Computed values

We ran GGA-PBEsol on the Fe2NiGa (100) surface [No. 139] (3.5 Å thick film) and found that its electron work function is 4.47 eV. We ran AM05 on the L12 Cu3Zn (111) surface (4.2 Å thick film) (remark: doubtful) and found that its electron work function is 4.54 eV. When the (100) surface of Mg4CuZn [I422] (16.4 Å film) is calculated with HSE12s, the electron work function is 3.49 eV. We ran HSE on the (101) surface of ScTi2Ga4 [I4/mmm] (8.3 Å film) and found that its electron work function is 4.54 eV. When the Ta3WMn2 (101) surface [No. 123] (11.7 Å thick film) is calculated with GGA-PBEsol, the electron work function is 4.27 eV. We ran GGA-PBEsol on the (110) surface of Sc2NiIn [P4/mmm] (11.2 Å film) and found that its electron work function is 3.78 eV. We ran N12 on the (110) surface of Sn2SSe2Te [Imm2] (5.4 Å film) and found that its electron work function is 4.42 eV. When the ScGe2 (100) surface [No. 63] (3.9 Å thick film) is calculated with optB86b-vdW, the electron work function is 4.30 eV. When the TiAl5 (010) surface [No. 12] (12.8 Å thick film) is calculated with r²SCAN, the electron work function is 3.98 eV. We ran GGA-PBEsol on the pyrite-type SnN2 (001) surface (7.6 Å thick film) and found that its electron work function is 4.07 eV. When the Fe2ZnAl (100) surface [No. 119] (7.2 Å thick film) is calculated with r2SCAN+rVV10, the electron work function is 4.55 eV. We ran r2SCAN+rVV10 on the NaMn3O6 (010) surface [No. 12] (16.9 Å thick film) and found that its electron work function is 4.26 eV. When the Sn3AsTe2 (110) surface [No. 139] (6.1 Å thick film) is calculated with r²SCAN, the electron work function is 4.49 eV. When the LaPd2GeSb (110) surface [No. 129] (6.7 Å thick film) is calculated with r²SCAN, the electron work function is 4.04 eV. We ran LDA on a (100) film of Ti2MoAl3 (about 8 Å thick (on the ordered crystal's own axes), with Ga for the outermost Al) and found that its electron work function is 4.30 eV. We ran HSE on the Pt5Al (10-10) surface [No. 189] (8.3 Å thick film) and found that its electron work function is 5.38 eV.